Simulation summary

1. bulk CuCl (space group F-43m), etch reaction CuCl(s) + CNCH3(g) → CuCl(CNCH3)(g): RPBE//r2SCAN+rVV10 (remark: only r2SCAN+rVV10 has a lab check's verdict) net reaction energy per atom removed -0.97 eV
2. CuCl2 bulk (space group C2/m), etch reaction CuCl2(s) + 2 NMe3(g) → CuCl2(NMe3)2(g): RPBE//r2SCAN+rVV10 (remark: only r2SCAN+rVV10 has a lab check's verdict) net reaction energy per atom removed -0.51 eV
3. α-AlF3(11-20), reaction Al* + 3 F* + H2(g) → Al vacancy + AlHF2(g) + HF(g) at a top Al atom (originally bonded to 5 F), 1.39 nm² cell: HSE06-D3(BJ)//r2SCAN+rVV10 (remark: r2SCAN+rVV10 missed its lab check on which materials etch) net reaction energy per atom removed 5.35 eV
4. MgCl2 bulk (space group R-3m), etch reaction MgCl2(s) + pyridine(g) → MgCl2(py)(g) (py = pyridine): ωB97M-V//r2SCAN+rVV10 (remark: only r2SCAN+rVV10 has a lab check's verdict) net reaction energy per atom removed 1.21 eV
5. fluorinated β-Ga2O3(010), θ(F) = 11.6 nm⁻², reaction Ga* + 3 F* + 3 Si(CH3)3(OCH3)(g) → Ga vacancy + Ga(OCH3)3(g) + 3 SiF(CH3)3(g) at a top Ga atom (originally bonded to 3 F and 2 O), surface unit cell of 1.37 nm²: r2SCAN+rVV10 (remark: this method missed its lab check on which materials etch; the surface is metastable, as it has a lower form) net reaction energy per atom removed 4.14 eV
6. F-terminated m-HfO2(-111) (18.3 F nm⁻²), reaction Hf* + 4 F* + H2(g) → Hf vacancy + HfHF3(g) + HF(g) at a top Hf atom (originally bonded to already come out onto the surface, 6.3 Å from its site, and has 6 F), with surface reconstruction, 1.31 nm² surface cell: r2SCAN+rVV10 (remark: this method missed its lab check on which materials etch; the surface has many rebuilt forms, and lower ones may exist; the surface is metastable, as it has a lower form) net reaction energy per atom removed 5.01 eV
7. InF3(01-12), reaction In* + 3 F* + 3 SiH4(g) → In vacancy + InH3(g) + 3 SiH3F(g) at a top In atom (originally bonded to 6 F), 1.17 nm² cell: r2SCAN+rVV10 (remark: this method missed its lab check on which materials etch) net reaction energy per atom removed 2.93 eV
8. fluorinated α-Al2O3(0001), with 15.3 F per nm², reaction Al* + 3 F* + NMe3(g) → Al vacancy + AlF3(NMe3)(g) at a top Al atom (originally bonded to 3 O and 3 F), 1.37 nm² cell: RPBE//r2SCAN+rVV10 (remark: not checked against measurements) net reaction energy per atom removed 0.94 eV
9. HfF4 bulk (space group C2/c), etch reaction HfF4(s) + HCOOH(g) → HfF3(HCOO)(g) + HF(g): ωB97M-V//r2SCAN+rVV10 (remark: only r2SCAN+rVV10 has a lab check's verdict) net reaction energy per atom removed 2.93 eV
10. NiCl2 bulk (space group R-3m), etch reaction NiCl2(s) + SMe2(g) → NiCl2(SMe2)(g): RPBE//r2SCAN+rVV10 (remark: only r2SCAN+rVV10 has a lab check's verdict) net reaction energy per atom removed 0.14 eV
11. β-ZrF4(100) with one added ZrF4 unit, reaction Zr* + 4 F* + HCl(g) → ZrF3Cl(g) + HF(g) at the added Zr atom (originally bonded to 6 F), 1.54 nm² cell: HSE06-D3(BJ)//r2SCAN+rVV10 (remark: r2SCAN+rVV10 missed its lab check on which materials etch) net reaction energy per atom removed 1.78 eV
12. CuI bulk (space group F-43m), etch reaction CuI(s) + TMEDA(g) → CuI(TMEDA)(g) (TMEDA = tetramethylethylenediamine): RPBE//r2SCAN+rVV10 (remark: only r2SCAN+rVV10 has a lab check's verdict) net reaction energy per atom removed -0.01 eV
13. β-ZrF4(100), reaction Zr* + 4 F* + 2 Zn(C2H5)2(g) → Zr vacancy + ZrF2(C2H5)2(g) + 2 ZnF(C2H5)(g) at a top Zr atom (originally bonded to 6 F), 1.54 nm² cell: rev-vdW-DF2//r2SCAN+rVV10 (remark: r2SCAN+rVV10 missed its lab check on which materials etch) net reaction energy per atom removed 4.93 eV
14. bulk MgF2 (space group P42/mnm), etch reaction MgF2(s) + HNMe2(g) → MgF(NMe2)(g) + HF(g): r2SCAN+rVV10 net reaction energy per atom removed 5.83 eV
15. (100)-oriented δ-ZnCl2 surface, reaction Zn* + 2 Cl* + 2 C2H6(g) → Zn vacancy + Zn(C2H5)2(g) + 2 HCl(g) at a top Zn atom (originally bonded to 4 Cl), surface unit cell of 1.82 nm²: RPBE//r2SCAN+rVV10 (remark: r2SCAN+rVV10 missed its lab check on which materials etch) net reaction energy per atom removed 4.35 eV
16. GaF3(01-12) surface with one added formula unit of GaF3, reaction Ga* + 3 F* + 3 Hacac(g) → Ga(acac)3(g) + 3 HF(g) at the added Ga atom (originally bonded to 6 F), surface unit cell of 2.01 nm²: r2SCAN+rVV10 (remark: this method missed its lab check on which materials etch) net reaction energy per atom removed 1.72 eV
17. ScF3(100) at its sixfold site, reaction Sc* + 3 F* + 2 Sn(acac)2(g) → Sc vacancy + ScF(acac)2(g) + 2 SnF(acac)(g) at a top Sc atom (originally bonded to 6 F), 1.62 nm² cell: ωB97M-V//r2SCAN+rVV10 (remark: r2SCAN+rVV10 missed its lab check on which materials etch; includes a rearrangement of the surface; the vacancy's form may be peculiar to r2SCAN+rVV10) net reaction energy per atom removed 2.97 eV
18. clean MgO(100), reaction Mg* + 2 HCl(g) + 2 CO(g) → Mg vacancy holding 2 H + MgCl2(CO)2(g) at a top Mg atom (originally bonded to 5 O), surface unit cell of 1.41 nm²: ωB97M-V//r2SCAN+rVV10 (remark: not checked against measurements) net reaction energy per atom removed 0.31 eV
19. YF3 bulk (space group Pnma), etch reaction YF3(s) + 3 C2H6(g) → Y(C2H5)3(g) + 3 HF(g): HSE06-D3(BJ)//r2SCAN+rVV10 (remark: only r2SCAN+rVV10 has a lab check's verdict) net reaction energy per atom removed 12.42 eV
20. LiF bulk (space group Fm-3m), etch reaction LiF(s) + H2(g) → LiH(g) + HF(g): r2SCAN+rVV10 net reaction energy per atom removed 5.14 eV
21. SnF4(001), reaction Sn* + 4 F* + 4 Sn(acac)2(g) → Sn vacancy + Sn(acac)4(g) + 4 SnF(acac)(g) at a top Sn atom (originally bonded to 6 F), surface unit cell of 1.65 nm²: ωB97M-V//r2SCAN+rVV10 (remark: r2SCAN+rVV10 missed its lab check on which materials etch) net reaction energy per atom removed 3.76 eV
22. Y2O3 (bixbyite), (111) surface, no adsorbates, reaction Y* + 3 HCl(g) + 2 CO(g) → Y vacancy holding 3 H + YCl3(CO)2(g) at a top Y atom (originally bonded to 5 O), surface unit cell of 1.94 nm²: RPBE//r2SCAN+rVV10 (remark: not checked against measurements) net reaction energy per atom removed -1.51 eV
23. bulk ZnF2 (space group P42/mnm), etch reaction ZnF2(s) + 2 H(Me2amd)(g) → Zn(Me2amd)2(g) + 2 HF(g) (Me2amd = N,N'-dimethylacetamidinate): r2SCAN+rVV10 net reaction energy per atom removed 2.78 eV
24. F-terminated m-ZrO2(-111) (18.0 F nm⁻²), reaction Zr* + 4 F* + 4 HBr(g) → Zr vacancy + ZrBr4(g) + 4 HF(g) at a top Zr atom (originally bonded to already come out onto the surface, 6.4 Å from its site, and has 6 F), with surface reconstruction, 1.33 nm² surface cell: rev-vdW-DF2//r2SCAN+rVV10 (remark: r2SCAN+rVV10 missed its lab check on which materials etch; the surface has many rebuilt forms, and lower ones may exist; the surface is metastable, as it has a lower form) net reaction energy per atom removed 2.86 eV
25. SrF2(111), reaction Sr* + 2 F* + 2 H2(g) → Sr vacancy + SrH2(g) + 2 HF(g) at a top Sr atom (originally bonded to 7 F), 1.29 nm² cell: rev-vdW-DF2//r2SCAN+rVV10 (remark: r2SCAN+rVV10 missed its lab check on which materials etch) net reaction energy per atom removed 10.81 eV
26. bulk ZnO (space group P63mc), etch reaction ZnO(s) + 2 HCl(g) + NMe3(g) → ZnCl2(NMe3)(g) + H2O(g): RPBE//r2SCAN+rVV10 (remark: only r2SCAN+rVV10 has a lab check's verdict) net reaction energy per atom removed -1.44 eV
27. clean rutile TiO2(110) surface, reaction Ti* + 4 CH3COOH(g) → Ti vacancy holding 4 H + Ti(CH3COO)4(g) at a top Ti atom (originally bonded to 5 O), surface unit cell of 1.15 nm²: r2SCAN+rVV10 (remark: this method missed its lab check on which materials etch; sensitive to the slab's thickness) net reaction energy per atom removed -1.55 eV
28. F-terminated m-ZrO2(-111) (18.0 F nm⁻²), reaction Zr* + 4 F* + HNMe2(g) → Zr vacancy + ZrF3(NMe2)(g) + HF(g) at a top Zr atom (originally bonded to already come out onto the surface, 6.4 Å from its site, and has 6 F), with surface reconstruction, 1.33 nm² surface cell: HSE06-D3(BJ)//r2SCAN+rVV10 (remark: r2SCAN+rVV10 missed its lab check on which materials etch; the surface has many rebuilt forms, and lower ones may exist; the surface is metastable, as it has a lower form) net reaction energy per atom removed 3.52 eV
29. bulk CoCl2 (space group R-3m), etch reaction CoCl2(s) + 2 H2(g) → CoH2(g) + 2 HCl(g): ωB97M-V//r2SCAN+rVV10 (remark: only r2SCAN+rVV10 has a lab check's verdict) net reaction energy per atom removed 5.55 eV
30. fluorinated (111) facet of bixbyite In2O3 carrying 3.4 F per square nanometre, reaction In* + 3 F* + 3 C2H6(g) → In vacancy + In(C2H5)3(g) + 3 HF(g) at a top In atom (originally bonded to 3 O and 3 F), surface unit cell of 1.78 nm²: ωB97M-V//r2SCAN+rVV10 (remark: r2SCAN+rVV10 missed its lab check on which materials etch) net reaction energy per atom removed 9.38 eV
31. LaF3(0001), reaction La* + 3 F* + 2 Ga(NMe2)3(g) → La vacancy + LaF(NMe2)2(g) + 2 GaF(NMe2)2(g) at a top La atom (originally bonded to 9 F), surface unit cell of 1.33 nm²: rev-vdW-DF2//r2SCAN+rVV10 (remark: r2SCAN+rVV10 missed its lab check on which materials etch) net reaction energy per atom removed 6.89 eV